[transition-state theory on r2SCAN+rVV10 (no better than guessing on published processes)] bare Cu(111) versus methylated amorphous SiO2 (a model of SiOCH), with 2.8 Si-CH3 and 1.4 OH per nm², initial uptake of bis(ethylcyclopentadienyl)ruthenium after the inhibitor diethyl sulfide (100 Pa; a full layer wherever it stays), precursor at 10 Pa (remark: this method missed its lab check on sticking probabilities; first steps on ideal surfaces, not a film's selectivity; one patch of a glass that a learned potential made; the limits are for a further step that takes 1 s or no time; the slab may have a lower form; this approach missed its lab check on selectivity; uptake on Cu(111) is rough; uptake on SiOCH may be too high): lower limit of log_10[R_uptake(Cu(111))/R_uptake(SiOCH)] at 150 °C = 16.4, maximum log10 ratio of uptake rates, Cu(111) over SiOCH, at 150 °C (upper bound) = 22.8